DFT (PBE) run on TbLa3V8As8 (space group P4/mmm) finished: a = 3.812 Å, c lattice constant = 26.03 Å
rVV10 run on Sc2Ge2Se2S3 (space group P3m1), +0.5% biaxial strain in the (0001) plane finished: a = 3.894 Å, c lattice constant = 15.57 Å, density ρ = 3.975 g/cm³, average distance from each atom to its closest neighbor = 2.683 Å, min. Ge–1NN distance = 2.745 Å, longest Ge bond length in the first coordination shell = 2.840 Å
DFT (PBEsol) run on Co2PtNi (space group R3m) finished: a = 2.585 Å, c lattice constant = 24.61 Å, density ρ = 13.00 g/cm³, average distance from each atom to its closest neighbor = 2.462 Å
PBE+D3(BJ) run on cinnabar (HgS) (space group P3221), -1% biaxial strain in the (0001) plane finished: a = 4.124 Å, c lattice constant = 9.574 Å, density ρ = 8.220 g/cm³, average distance from each atom to its closest neighbor = 2.413 Å, min. Hg–1NN distance = 2.413 Å, longest Hg bond length in the first coordination shell = 2.413 Å [measured: unstrained HgS (red, P3121): density 8.09 g/cm³ (298 K); unstrained HgS (α, cinnabar, P3121): a = 4.146, c = 9.494 Å]
DFT (PBEsol) run on In2CTe (space group R3m), +0.5% biaxial strain in the (0001) plane finished: a = 3.967 Å, c lattice constant = 21.63 Å, density ρ = 6.239 g/cm³, average distance from each atom to its closest neighbor = 2.365 Å, min. In–1NN distance = 2.173 Å, longest In bond length in the first coordination shell = 2.315 Å
DFT (PBEsol) run on Mn4N (space group Pm-3m), -2.4% biaxial strain in the (111) plane finished: a = 3.650 Å, density ρ = 7.993 g/cm³, average distance from each atom to its closest neighbor = 1.969 Å, min. Mn–1NN distance = 1.825 Å, longest Mn bond length in the first coordination shell = 2.618 Å, lattice strain perpendicular to the (111) planes = 1.869 % [measured: unstrained Mn4N (Pm-3m): density 6.76 g/cm³ (X-ray); unstrained Mn4N (ε, face-centered cubic, Pm-3m): a = 3.86 Å]
r2SCAN meta-GGA run on Ba2TiSnO6 (space group Amm2), -2% uniaxial strain along [001] finished: a = 8.131 Å, unit-cell edge length b = 5.806 Å, c lattice constant = 5.703 Å, density ρ = 6.627 g/cm³, average distance from each atom to its closest neighbor = 2.127 Å, min. Ba–1NN distance = 2.798 Å
PBE+U run on BaCr2Sb2O7 (space group C2) finished: a = 9.352 Å, unit-cell edge length b = 5.946 Å, c lattice constant = 8.816 Å, interaxial angle β in the conventional cell = 112.6 degrees